When the Mg_Si defect in α-quartz SiO2 (total magnetization (μB): 1 for q = -1, 0 for q = -2) is calculated with DD-r2SCAN (remark: such barriers missed their lab check, and real ones can be far lower), the classical capture barrier from the configuration-coordinate curves (electron capture at charge -1) is 2.35 eV and the Marcus capture barrier (hole capture at charge -2) is 1.65 eV.
When H_i-V_N in GaN (total magnetization (μB): 1 for q = +1, 0 for q = 0) is calculated with HISS (remark: one charge is never the lowest (negative U); such barriers missed their lab check, and real ones can be far lower), the classical capture barrier from the configuration-coordinate curves (electron capture at charge +1) is 0.03 eV, the Marcus capture barrier (electron capture at charge +1) is 0.02 eV, the classical capture barrier from the configuration-coordinate curves (hole capture at charge 0) is 0.61 eV and the Marcus capture barrier (hole capture at charge 0) is 0.38 eV.
When the F_C defect in 4H-SiC in P63mc (C(h) site, total magnetization 1 μ_B (q = 0) and 0 μ_B (q = -1), metastable structure at q = 0) is calculated with DD-r2SCAN (remark: such barriers missed their lab check, and real ones can be far lower), the classical capture barrier from the configuration-coordinate curves (electron capture at charge 0) is 0.00 eV and the Marcus capture barrier (electron capture at charge 0) is 0.01 eV.
We ran DD-r2SCAN on the Te_O defect in m-HfO2 (at the O site with 3 Hf neighbors (average distance 2.08 Å), spin moment 1 μB in the +1 charge state and 0 μB in the 0 charge state) (remark: it has rearranged away from the named sites; one charge is never the lowest (negative U); from an extrapolated curve; such barriers missed their lab check, and real ones can be far lower) and found that its classical capture barrier from the configuration-coordinate curves (electron capture at charge +1) is 1.08 eV.
We ran DFT (r2SCAN) on Ge on N's site in β-Si3N4 in P63/m (on the N site with 3 Si neighbours at a mean 1.74 Å, net spin 1 μB at charge 0 and 0 μB at charge -1, in a metastable form at charge 0) (remark: one charge is never the lowest (negative U); it has rearranged away from the named sites; one vibration describes it poorly; such barriers missed their lab check, and real ones can be far lower) and found that its classical capture barrier from the configuration-coordinate curves (electron capture at charge 0) is 1.28 eV and its Marcus capture barrier (electron capture at charge 0) is 0.89 eV.
We ran DFT (r2SCAN) on V_O-Al_Zn in InGaZnO4 in P2/m (with an ordered cation distribution, O site with local environment 2 Ga + 2 Zn, mean neighbour distance 2.03 Å, net spin moment 1 μB when the charge is +2 and 0 μB when it is +1, in a metastable geometry when it is +2) (remark: one charge is never the lowest (negative U); the pair isn't bound at some charges; from an extrapolated curve; such barriers missed their lab check, and real ones can be far lower) and found that its classical capture barrier from the configuration-coordinate curves (electron capture at charge +2) is 0.00 eV.
We ran DD-r2SCAN on Y on Al's site next to a vacancy of Al in wurtzite AlN in P63mc (net spin 2 μB at charge -1 and 1 μB at charge -2, in a metastable form at charge -2) (remark: from an extrapolated curve; such barriers missed their lab check, and real ones can be far lower) and found that its classical capture barrier from the configuration-coordinate curves (hole capture at charge -2) is 2.10 eV.
We ran DFT (r2SCAN) on the Rh_i defect in Si (total magnetization (μB): 2 for q = +1, 1 for q = 0) (remark: such barriers missed their lab check, and real ones can be far lower) and found that its classical capture barrier from the configuration-coordinate curves (hole capture at charge 0) is 0.00 eV and its Marcus capture barrier (hole capture at charge 0) is 0.00 eV.
We ran hybrid DFT (HSE06) on the N_Si defect in zinc-blende Si0.5Ge0.5 in F-43m (atomically ordered alloy, net magnetization 0 μB/cell (q = +1), 1 μB/cell (q = 0)) (remark: from an extrapolated curve; such barriers missed their lab check, and real ones can be far lower) and found that its classical capture barrier from the configuration-coordinate curves (electron capture at charge +1) is 2.02 eV.
We ran HISS on the Os_Al defect in α-Al2O3 (total magnetization (μB): 1 for q = -2, 0 for q = -3) (remark: one charge is never the lowest (negative U); a lower electronic state was found; the carrier changes its orbital on the way; one vibration describes it poorly; such barriers missed their lab check, and real ones can be far lower) and found that its classical capture barrier from the configuration-coordinate curves (electron capture at charge -2) is 0.77 eV, its Marcus capture barrier (electron capture at charge -2) is 0.22 eV and its Marcus capture barrier (hole capture at charge -3) is 1.97 eV.